## La5Y3O8H8 (P-4m2)
DFT-PBE results
enthalpy of mixing ΔH_mix from the P4/nmm end members LaOH and YOH: 17.99 meV per atom

## YLaO2H2 (P4/nmm)
DFT-PBE results
enthalpy of mixing ΔH_mix from the P4/nmm end members LaOH and YOH: 20.13 meV per atom